DFT results

GeSn6C (space group R3m) was studied in MACE-MPA-0 (machine-learned potential), where its ΔEf equals 0.51 eV per atom. Ti₃V₂ (space group R-3m, No. 166) was studied in MACE-MPA-0 (machine-learned potential), where its ΔEf equals 0.05 eV per atom. TlAuS₂ (space group Cmcm, No. 63) was studied in PBEsol (remark: doubtful: it relaxed to a cell whose proportions differ from the given one's by over 8%), where its ΔEf equals -0.15 eV per atom. In₃Al₂BP₆ (space group P3m1, No. 156) was studied in PBEsol, where its ΔEf equals -0.15 eV per atom. Within PBEsol, Cs₂NbVS₄ (space group P-6m2, No. 187) is found to have a ΔEf of -1.06 eV per atom. Sc4AgNi2Mg (space group R-3m) was studied in BLYP (remark: doubtful: it includes the strain energy of another functional's geometry), where its ΔEf equals -0.31 eV per atom. Pb₄MgSeTe₄ (space group I4/mmm, No. 139) was studied in r2SCAN, where its ΔEf equals -0.61 eV per atom. PdCo2RhO6 (space group R3) (R3 order with 50% unlike pairs) was studied in PBEsol, where its ΔEf equals -0.85 eV per atom. Within MACE-MPA-0 (machine-learned potential), NbCo₄Mo (space group C2/m, No. 12) is found to have a ΔEf of 0.05 eV per atom. Within HSE06, Nb₂WSiGe₅ (space group C2, No. 5) is found to have a ΔEf of -0.27 eV per atom. Within rev-vdW-DF2, ZrTa₂W₈ (space group C2/m, No. 12) (remark: doubtful: it includes the strain energy of another functional's geometry) is found to have a ΔEf of -0.02 eV per atom. BST50 (space group Imm2, No. 44) was studied in PBEsol, where its ΔEf equals -3.27 eV per atom. ZnHfN2 (space group I41/amd) was studied in vdW-DF-cx (remark: doubtful: it includes the strain energy of another functional's geometry), where its ΔEf equals -1.31 eV per atom. Within MACE-MPA-0 (machine-learned potential), Pb₂SnS₃ (space group I4/mmm, No. 139) is found to have a ΔEf of -0.49 eV per atom. MgSc₃Pt₂ (space group P4/mmm, No. 123) was studied in PBEsol, where its ΔEf equals -0.84 eV per atom. Pd₃Ag₂Pb (space group Cmmm, No. 65) was studied in OFR2, where its ΔEf equals -0.16 eV per atom.